DFT results

r2SCAN with the RPA's correction run on ZrRe3N6 [P63/mcm], neutral N vacancy finished: RPA-corrected nitrogen vacancy formation energy = -0.15 eV